First-principles data

At the r2SCAN+rVV10 level, Li3PaS4 [P2/c, monoclinic] shows an electron effective mass of 16.44 electron masses.

At the r2SCAN, over all directions level, CaBi2Te4 [R-3m, rhombohedral] shows an electron effective mass of 0.25 electron masses.

At the r2SCAN+U+rVV10, without spin-orbit coupling, over all directions level, orthorhombic gadolinium manganite shows an electron effective mass of 1.43 electron masses.

According to HSE06 with spin-orbit coupling where it matters, over all directions, hafnium tungstate [C2/c, monoclinic] has an electron effective mass of 1.57 electron masses.

At the r2SCAN+rVV10, without spin-orbit coupling, over all directions level, α-strontium cyanamide shows an electron effective mass of 0.65 electron masses.

At the r2SCAN+rVV10 level, SrAl4O7 [C2/c] shows an electron effective mass of 0.44 electron masses.

At the HSE06 with spin-orbit coupling where it matters, over all directions level, magnesium cyanamide [R-3m, rhombohedral] shows an electron effective mass of 0.88 electron masses.

According to r2SCAN+rVV10, without spin-orbit coupling, over all directions, Ba3HfTa4O15 [P4/mbm, tetragonal] has an electron effective mass of 0.94 electron masses.